First-principles data

non-crystalline In–Ga–Zn oxide with [In]:[Ga]:[Zn] = 5:1:6, In atom (bonded to 6 O; to 5 O without the defect; 3.51 Å from the defect) at interstitial H (charge -1; as H on metal; nearest metals In at 1.9 Å, In at 2.0 Å, In at 2.2 Å, Zn at 2.9 Å and In at 3.5 Å) / r2SCAN meta-GGA (remark: such values missed their lab check, which had only other elements; a learned potential made the glass; usually not the lowest form at this charge; includes a lasting rearrangement of the glass; the sign means little, as η is near 1) / quadrupole coupling C_Q of ¹¹⁵In 112 MHz / field-gradient asymmetry η 0.92
bixbyite In2O3 [Ia-3], Mg on In's site, charge 0, spin 1/2, on the In site with 6 O at a mean 2.19 Å, about C2 symmetry, nucleus: In with 5 O at 2.12 to 2.21 Å, 2.51 Å from the atom with the most spin, mean of 2 alike / PBEsol on HSE06 geometries (remark: a lower, rearranged state exists) / quadrupole coupling eQVzz/h of ¹¹⁵In -109 MHz / net spin on the atom (in its Voronoi cell) 0.002 electrons
V_O + 2 H near the a-Al2O3/a-InGaZnO4 interface, a-InGaZnO4 side of interface 2, d = 6.6 Å / TASK (remark: one site in one model; the glass itself may hold the carrier; the passivant doesn't stay bonded at the defect; a nearby site is lower; a lower state of another sort isn't counted; includes a wider rearrangement of the stack; an unsure charge correction; the same calculation in HSE06 missed its lab check) / transition level above valence band of amorphous InGaZnO4 (+4/+2) 1.71 eV
a free-standing (111) film of 10 cation layers cut from polar orthorhombic (Pca21) ZrO2, polar axis c, with 1 × (F⁻ added on the positive face and O replaced by F on the negative face) per 46 Å² cell / one-shot HSE06 on r2SCAN+rVV10 orbitals and geometries (remark: not checked against measurements; the k-mesh can miss a band edge) / ionisation energy (polarization's positive face) 7.92 eV / ionisation energy (polarization's negative face) 7.50 eV / electron affinity (polarization's positive face) 2.67 eV / electron affinity (polarization's negative face) 2.25 eV / theoretical band gap (counting any surface states) 5.25 eV
Mo [Im-3m], cobalt as a solute on the (110) face, unreconstructed vicinal (5 4 -1) surface, steps along [1-11], terrace width 11.5 Å, one Co per 8.1 Å of step length, Co adatom attached to the step / r2SCAN+rVV10 on rescaled PBEsol geometries (remark: relaxed with another moment than this method's) / magnetic moment of Co 1.7 μB
the aqueous equilibrium [HfF(OH)5]²⁻ + HF ⇌ [HfF2(OH)4]²⁻ + H2O / r2SCAN-D4/SMD//B3LYP-D4 with no outer waters (remark: not checked against measurements, and ωB97M-V/SMD's mean absolute error on binding constants is 8.1 log units) / log10 of the equilibrium constant at 25 °C 13.9
nitrogen incorporated in place of oxygen in an amorphous In-Zn-O network (In-to-Zn ratio of 1 to 1), at an O site with original bond lengths of 1.97, 1.98 and 2.02 Å (Zn–O) and 2.21 Å (In–O) / HSE06 hybrid DFT (remark: a learned potential made the glass; not checked against measurements, and a related check on crystals missed; a single hole may be bound too weakly; one site in one model) / transition level below conduction band (+1/0) 0.47 eV / transition level below conduction band (0/-1) 0.67 eV / transition level above valence band (+1/0) 1.40 eV / transition level above valence band (0/-1) 1.20 eV
pre-reaction complex of the gas-phase ligand exchange Rh(CH2CHCH2)(CO)2 + Si2H6 → RhH(CO)2 + CH2CHCH2SiH2SiH3, S = 0 / r2SCAN-D4//ωB97X-D3(BJ) (remark: not checked against measurements) / enthalpy at 298 K relative to the separated reactants -50.1 kJ/mol